{"formula": "AsBr6CuK2", "sg": "Fm-3m, cubic", "xc": "r2SCAN+rVV10 shifted to the HSE06 gap", "refractive index at long wavelengths": 2.63, "electronic permittivity": 6.93, "refractive index at 589 nm": 3.49, "onset of direct absorption at 1 per μm [eV]": 2.31, "computed onset above band gap [eV]": 1.39, "onset of direct absorption at 10 per μm [eV]": 2.31}